DFT results

Task: estimate the r2SCAN+rVV10 result for the band of the wag of NH2 bonded to Hf and Si (mixed with the Si-N stretch of NH bonded to Hf and Si; the higher in wavenumber of 2 such; 2 modes per cell) at the reacting site after the step N-H* + N-HfCl3* → (N)2HfCl2* + HCl (earlier: HfCl4 binds at N-H and loses Cl as HCl) on β-Si3N4(0001) with 6.0 NH2/nm² and 6.0 NH/nm² (1.5 nm² cell) (remark: such values missed their lab check in r2SCAN+rVV10; the product may have lower forms).
Answer: harmonic wavenumber of the band's lowest mode 869 cm-1, harmonic wavenumber of the band's highest mode 888 cm-1, harmonic wavenumber (as seen by a field normal to the surface) 881 cm-1 and harmonic wavenumber (as seen by a field parallel to the surface) 872 cm-1

Task: estimate the r2SCAN+rVV10 result for the band of the scissor of SH2 bonded to Zn (3 modes per cell) at the reacting site before the step S-H* + SiMe3(NMe2) → S-SiMe3* + HNMe2 on H2S-covered zinc-blende ZnS(110) (one molecule per topmost Zn, degree of dissociation into SH and H equal to 1/3) (1.2 nm² cell).
Answer: harmonic wavenumber of the band's lowest mode 1158 cm-1 and harmonic wavenumber of the band's highest mode 1176 cm-1

Task: estimate the r2SCAN+rVV10 result for the band of the antisymmetric deformation of CH3 bonded to N (the lower in wavenumber of 2 such; 2 modes per cell) at the reacting site before the step NMe2* + H* → HNMe2 (earlier: HNMe2 dissociates at a bond to H) on bare Rh(111) (1.0 nm² cell) (remark: such values missed their lab check in r2SCAN+rVV10).
Answer: harmonic wavenumber of the band's lowest mode 1377 cm-1 and harmonic wavenumber of the band's highest mode 1401 cm-1

Task: estimate the r2SCAN+rVV10 result for the band of the O-H stretch of hydrogen-bonded OH bonded to two Hf (3 modes per cell) at the reacting site before the step O-H* + MoO2Cl2 → O-MoO2Cl* + HCl on hydroxylated (001) surface of monoclinic HfO2 with 7.6 bridging OH groups per nm² (1.1 nm² cell) (remark: such values missed their lab check in r2SCAN+rVV10).
Answer: harmonic wavenumber of the band's lowest mode 3442 cm-1 and harmonic wavenumber of the band's highest mode 3447 cm-1

Task: estimate the r2SCAN+rVV10 result for the band of the bend of GeH bonded to three Ge (2 modes per cell) at the reacting site after the step GeH4(g) → GeH3* + H* (at the two atoms of one dimer (bare Ge and bare Ge)) on pristine Ge(001)(2×1) (2.6 nm² cell) (remark: the product may have lower forms).
Answer: harmonic wavenumber of the band's lowest mode 552 cm-1 and harmonic wavenumber of the band's highest mode 562 cm-1

Task: estimate the r2SCAN+rVV10 result for the band of the bend of OH bonded to three La (the higher in wavenumber of 2 such; 6 modes per cell) at the reacting site after the step O-H* + MoO2Cl2 → O-MoO2Cl* + HCl on hydroxylated h-La2O3(0001) (10.0 OH nm⁻²) (1.2 nm² cell) (remark: such values missed their lab check in r2SCAN+rVV10; one of several forms of this termination; the product may have lower forms).
Answer: harmonic wavenumber of the band's lowest mode 552 cm-1, harmonic wavenumber of the band's highest mode 647 cm-1, harmonic wavenumber (as seen by a field normal to the surface) 612 cm-1 and harmonic wavenumber (as seen by a field parallel to the surface) 585 cm-1

Task: estimate the r2SCAN+rVV10 result for the band of the Si-O stretch of OH bonded to Si (3 modes per cell) at the reacting site after the step O-HfCl3* + MeNH2 → O-HfCl2(NHMe)* + HCl (earlier: HfCl4 binds at O-H and loses Cl as HCl) on low-cristobalite SiO2(101) (single-silanol coverage: 4.9 nm⁻²) (1.6 nm² cell) (remark: such values missed their lab check in r2SCAN+rVV10; the product may have lower forms).
Answer: harmonic wavenumber of the band's lowest mode 943 cm-1 and harmonic wavenumber of the band's highest mode 979 cm-1

Task: estimate the r2SCAN+rVV10 result for the band of the antisymmetric deformation of CH3 bonded to Si (mixed with the antisymmetric deformation of CH3 bonded to N; 7 modes per cell) at the reacting site after the step SiMe3(NMe2) → SiMe3* + NMe2* on bare InAs(110) (1.6 nm² cell) (remark: the product may have lower forms).
Answer: harmonic wavenumber of the band's lowest mode 1419 cm-1 and harmonic wavenumber of the band's highest mode 1451 cm-1

Task: estimate the r2SCAN+rVV10 result for the band of the rock of CH3 bonded to Si (mixed with the bend of OH bonded to two Al; the highest in wavenumber of 3 such; 3 modes per cell) at the reacting site before the step O-SiMe3* + ZnEt2 → O-ZnEt* + SiMe3Et (earlier: SiMe3(NMe2) binds at O-H and loses NMe2 as HNMe2) on hydroxylated α-Al2O3(0001) surface with 15.3 bridging OH groups per nm² (1.4 nm² cell) (remark: such values missed their lab check in r2SCAN+rVV10).
Answer: harmonic wavenumber of the band's lowest mode 806 cm-1, harmonic wavenumber of the band's highest mode 851 cm-1, harmonic wavenumber (as seen by a field normal to the surface) 824 cm-1 and harmonic wavenumber (as seen by a field parallel to the surface) 832 cm-1

Q: What does r2SCAN+rVV10 give for the band of the rock of CH3 bonded to Pt (mixed with the bend of CH bonded to two C and Pt; 5 modes per cell) at the reacting site after the step Pt(MeCp)Me3 → Pt(MeCp)Me2* + Me* on p(2×2)-O on Ru(0001) at a quarter monolayer in hcp hollows (1.0 nm² cell) (remark: such values missed their lab check in r2SCAN+rVV10; the product may have lower forms)?
A: The harmonic wavenumber of the band's lowest mode is 821 cm-1 and the harmonic wavenumber of the band's highest mode is 857 cm-1.

Q: What does r2SCAN+rVV10 give for the band of the antisymmetric deformation of CH3 bonded to N (the higher in wavenumber of 2 such; 2 modes per cell) at the reacting site before the step NMe2* + H* → HNMe2 (earlier: HNMe2 dissociates at a bond to H) on uncovered (111) face of iridium (1.0 nm² cell) (remark: such values missed their lab check in r2SCAN+rVV10)?
A: The harmonic wavenumber of the band's lowest mode is 1445 cm-1 and the harmonic wavenumber of the band's highest mode is 1464 cm-1.

Task: estimate the r2SCAN+rVV10 result for the band of the bend of OH bonded to Al (mixed with the Al-O stretch of OH bonded to Al; 4 modes per cell) at the reacting site before the step O-H* + MoO2Cl2 → O-MoO2Cl* + HCl on OH/H-terminated AlN(10-10) (one OH on each surface Al, one H on each surface N) (0.9 nm² cell).
Answer: harmonic wavenumber of the band's lowest mode 798 cm-1 and harmonic wavenumber of the band's highest mode 837 cm-1